Computed values

pristine W(110), bis(diethylamino)silane adsorbed, lateral cell area: 1.13 nm²; r2SCAN+rVV10 (remark: crowded by its periodic images); shortest distance from the molecule's Si to the surface's W 2.54 Å; shortest distance from the molecule's H to the surface's W 1.81 Å; shortest distance from the molecule's N to the surface's W 2.34 Å; elongation of the molecule's most stretched Si-H bond on adsorption 14 %; net Bader charge of the adsorbed molecule -0.63 e